| crystal | symmetry | method | result |
|---|---|---|---|
| cubic TiRuIrGa | F-43m | r2SCAN meta-GGA | Voigt–Reuss–Hill shear modulus 133.3 GPa; Young's modulus (Voigt–Reuss–Hill average) 339.2 GPa; elastic stiffness constant C11 419.4 GPa; elastic stiffness constant C12 163.4 GPa; elastic stiffness constant C44 136.9 GPa; Poisson's ratio (Voigt–Reuss–Hill average) 0.273 |
| rhombohedral InZn3GaSe6 | R3m | PET-OMAD-S+D3(BJ) (machine-learned potential) | Voigt–Reuss–Hill shear modulus 19.76 GPa; Young's modulus (Voigt–Reuss–Hill average) 53.46 GPa; elastic stiffness constant C11 94.86 GPa; elastic stiffness constant C12 48.60 GPa; elastic stiffness constant C13 39.70 GPa; elastic stiffness constant C33 98.52 GPa |
| triclinic Ag4Pb2S2Te3Se | P1 | PET-OMat-S (machine-learned potential) | Voigt–Reuss–Hill shear modulus 7.10 GPa; Young's modulus (Voigt–Reuss–Hill average) 20.02 GPa; Poisson's ratio (Voigt–Reuss–Hill average) 0.410; polycrystalline longitudinal sound velocity 2.772 km/s; aggregate shear-wave velocity VS 1.081 km/s; θD from elastic constants 115.8 K |
| SrPbSO6 | P312 | PET-OMat-S (machine-learned potential) | Voigt–Reuss–Hill shear modulus 42.32 GPa; Young's modulus (Voigt–Reuss–Hill average) 109.4 GPa; elastic stiffness constant C11 193.4 GPa; elastic stiffness constant C12 102.4 GPa; elastic stiffness constant C13 40.71 GPa; elastic stiffness constant C33 103.7 GPa |
| ZrTi3Au4Al4 | C2/m | PET-OMat-S (machine-learned potential) | Voigt–Reuss–Hill shear modulus 55.54 GPa; Young's modulus (Voigt–Reuss–Hill average) 144.4 GPa; maximum zone-centre phonon frequency ω_max of the modelled cell 320.3 cm-1; Poisson's ratio (Voigt–Reuss–Hill average) 0.300; polycrystalline longitudinal sound velocity 4.599 km/s; aggregate shear-wave velocity VS 2.457 km/s |
| WMo3S8 | P-6m2 | PET-OMAD-S+D3(BJ) (machine-learned potential) | Voigt–Reuss–Hill shear modulus 52.00 GPa; Young's modulus (Voigt–Reuss–Hill average) 128.6 GPa; elastic stiffness constant C11 247.2 GPa; elastic stiffness constant C12 67.55 GPa; elastic stiffness constant C13 21.25 GPa; elastic stiffness constant C33 101.5 GPa |
| tetragonal MgIn2GeN4 | I-42m | PET-MAD-S 1.6+D3(BJ) (machine-learned potential) | Voigt–Reuss–Hill shear modulus 72.23 GPa; Young's modulus (Voigt–Reuss–Hill average) 186.4 GPa; elastic stiffness constant C11 208.4 GPa; elastic stiffness constant C12 112.7 GPa; elastic stiffness constant C13 124.9 GPa; elastic stiffness constant C33 191.3 GPa |
| orthorhombic La2Cu4Zn2GaSn | C222 | PET-MAD-S 1.6 (machine-learned potential) | Voigt–Reuss–Hill shear modulus 30.68 GPa; Young's modulus (Voigt–Reuss–Hill average) 82.56 GPa; Poisson's ratio (Voigt–Reuss–Hill average) 0.345; polycrystalline longitudinal sound velocity 4.145 km/s; aggregate shear-wave velocity VS 2.015 km/s; θD from elastic constants 253.9 K |
| cubic ZrRhSb | F-43m | PET-OMAD-S (machine-learned potential) | Voigt–Reuss–Hill shear modulus 57.82 GPa; Young's modulus (Voigt–Reuss–Hill average) 151.3 GPa; elastic stiffness constant C11 205.8 GPa; elastic stiffness constant C12 94.76 GPa; elastic stiffness constant C44 59.40 GPa; Poisson's ratio (Voigt–Reuss–Hill average) 0.309 |
| monoclinic NaLiZnGeSe4 | Pc | r2SCAN meta-GGA | Voigt–Reuss–Hill shear modulus 12.33 GPa; Young's modulus (Voigt–Reuss–Hill average) 33.00 GPa; maximum zone-centre phonon frequency ω_max of the modelled cell 330.5 cm-1; Poisson's ratio (Voigt–Reuss–Hill average) 0.339; polycrystalline longitudinal sound velocity 3.585 km/s; aggregate shear-wave velocity VS 1.771 km/s |
| tetragonal MgCu2SiTe4 | I-42m | r2SCAN meta-GGA | Voigt–Reuss–Hill shear modulus 22.79 GPa; Young's modulus (Voigt–Reuss–Hill average) 60.70 GPa; elastic stiffness constant C11 85.73 GPa; elastic stiffness constant C12 56.37 GPa; elastic stiffness constant C13 48.97 GPa |
| hexagonal CrAs2 | P-6m2 | WC | Voigt–Reuss–Hill shear modulus 51.62 GPa; Young's modulus (Voigt–Reuss–Hill average) 133.9 GPa; elastic stiffness constant C11 143.9 GPa; elastic stiffness constant C12 78.49 GPa; elastic stiffness constant C13 67.20 GPa; elastic stiffness constant C33 323.2 GPa |
| monoclinic NbTiWSi6 | P2 | PET-OMAD-S (machine-learned potential) | Voigt–Reuss–Hill shear modulus 123.0 GPa; Young's modulus (Voigt–Reuss–Hill average) 297.3 GPa; Poisson's ratio (Voigt–Reuss–Hill average) 0.208; polycrystalline longitudinal sound velocity 7.114 km/s; aggregate shear-wave velocity VS 4.318 km/s; θD from elastic constants 592.4 K |
| rhombohedral In3Ga2As4Sb | R3m | DFT (PBEsol) | Voigt–Reuss–Hill shear modulus 28.33 GPa; Young's modulus (Voigt–Reuss–Hill average) 72.58 GPa; elastic stiffness constant C11 96.90 GPa; elastic stiffness constant C12 34.75 GPa; elastic stiffness constant C13 31.11 GPa; elastic stiffness constant C33 109.9 GPa |
| monoclinic SnSi2Ge3 | Cm | GFN1-xTB (tight binding) | Voigt–Reuss–Hill shear modulus 34.35 GPa; Young's modulus (Voigt–Reuss–Hill average) 89.30 GPa; Poisson's ratio (Voigt–Reuss–Hill average) 0.300; Vickers hardness predicted by an empirical model 5.186 GPa; polycrystalline longitudinal sound velocity 5.206 km/s; aggregate shear-wave velocity VS 2.783 km/s |
| clinosafflorite (CoAs2) | - | PET-OMAD-S (machine-learned potential) | Voigt–Reuss–Hill shear modulus 81.13 GPa; Young's modulus (Voigt–Reuss–Hill average) 202.8 GPa; Poisson's ratio (Voigt–Reuss–Hill average) 0.250; polycrystalline longitudinal sound velocity 5.639 km/s; aggregate shear-wave velocity VS 3.257 km/s; θD from elastic constants 435.4 K |